Computed values

DFT-PBEsol predicts that Ba₄SnSiTe₈ (Pm) (remark: without LO-TO splitting) has a highest Γ-point phonon frequency of 350 cm⁻¹.
DFT (LDA) gives magnesium telluride (MgTe) (P4₂/mnm) (at 1 gigapascals) (remark: without LO-TO splitting) a highest Γ-point phonon frequency of 285 cm⁻¹.
DFT-r2SCAN predicts that CaNiRuSi₂ (I-4m2) (remark: without LO-TO splitting) has a highest Γ-point phonon frequency of 408 cm⁻¹.
DFT-r2SCAN gives CsPbSb (R3m) (remark: without LO-TO splitting) a highest Γ-point phonon frequency of 142 cm⁻¹.